First-principles data

Bi2Te2S [R3m, #160], nanosheet, number of layers: 2 by LDA (remark: doubtful) → electron affinity 3.70 eV
Sc2AlN3 [P-3m1, #164], (10-10) facet, film 10.7 angstroms in thickness by PBEsol → electron affinity 3.02 eV
Ga3P2As [Imm2], (010) surface, 5.8 Å film by HSE06@PBE → electron affinity 4.76 eV
Zn3SeTe2 [P3m1, #156], (11-20) facet, film 6.3 angstroms in thickness by HSE06@PBE → electron affinity 3.47 eV
zinc-blende gallium(III) phosphide [F-43m, #216], (1 1 0) facet, film 7.8 angstroms in thickness by HSE06@PBE → electron affinity 3.86 eV; vs experimental value: electron affinity = 3.45 eV (single crystal, (110) face, cleaved surface, approximate preliminary value, photoemission)
CaFCl [P63/mmc], (11-20) surface, 3.9 Å film by PBE+D3(BJ) → electron affinity 2.39 eV
ordered Mg0.5Cd0.5S0.5Se0.5 [R3m, #160], (11-20) facet, film 6.2 angstroms in thickness by PBEsol → electron affinity 3.79 eV
chalcopyrite copper gallium selenide, (1 1 0) facet, film 6.0 angstroms in thickness by LDA → electron affinity 4.83 eV; vs experimental value: CuGaSe2 (I-42d): electron affinity = 4 eV
ordered MoS0.5Se1.5 [P2_1/m, #11], nanosheet, 1 layer thick by PBE+D3(BJ) (remark: doubtful) → electron affinity 3.70 eV
PbCdTe2 [R-3m, #166], (10-10) facet, film 6.5 angstroms in thickness by PBE → electron affinity 4.10 eV
gallium monosulfide [P6_3mc, #186], nanosheet, number of layers: 2 by RPBE+D3 → electron affinity 3.50 eV
low quartz (silicon dioxide), (0001) facet, film 11.0 angstroms in thickness by HSE06@PBE → electron affinity 4.22 eV; vs experimental value: SiO2 (phase not stated): electron affinity = 0.9 eV